First-principles data

With r2SCAN+rVV10, we obtain for Nb3SeS4 (P-6m2) a mass per unit volume of 5.33 g/cm^3, an energy above the lowest-energy combination of other phases of 115 meV/atom, an E_coh per atom of 5.56 eV per atom and a total density of states (TDOS) at E_F of 0.30 per eV per atom.
Calculations on Ta4V2Ni16Ge7 (I4/mmm) with DFT (r2SCAN) yield a mass per unit volume of 10.43 g/cm^3, an E_coh per atom of 5.26 eV per atom and a total density of states (TDOS) at E_F of 0.567 per eV per atom.